Calculated properties

Ag3IF3 in C2/m
functional: r²SCAN
mean atomic volume: 19.0 Å³/atom

Ti2Fe2RhIrGa2 in No. 115
functional: r²SCAN
mean atomic volume: 13.2 Å³/atom